Compound & System & Method & Remark & ΔE‡ relative to the separated reactants [eV] & Reaction barrier from the adsorbed state [eV] \\
\hline
OH-terminated monoclinic HfO$_2$(-111) (2.3 terminal and 2.3 bridging OH nm⁻²) & reaction [C6H6N]* + Ru(EtCp)2 → EtCp* + [C6H6N]Ru(EtCp) (Ru(EtCp)2 = bis(ethylcyclopentadienyl)ruthenium) at a full inhibitor layer of aniline (bound by aniline + OH* → C6H6N* + H2O; 4.6 per nm²), less one molecule per cell,, surface cell area 1.31 nm² & HSE06-D3(BJ)//r2SCAN+rVV10 & not checked against measurements; from a constrained structure, not a true saddle & 5.69 & 6.53 \\